Simulation summary

Formula  Functional  Ideal work of separation (W_sep) [J m⁻²]  Shortest distance across the interface [Å]  Interface dipole potential [eV]
monoclinic Ga2O3 (100) covered by tetragonal OsAl2 (101)  r2SCAN+rVV10  1.94  1.78  -0.0337
rhombohedral Al2O3 (11-23) covered by cubic K3OI (100)  r2SCAN+rVV10  2.02  1.74  -2.63
cubic GeTe (111) covered by orthorhombic MgTi2O5 (001)  r2SCAN+rVV10  0.554  1.92  -1.88
tetragonal Ca4Sb2O (001) covered by cubic Ar (100)  r2SCAN+rVV10  0.103  3.14  -0.528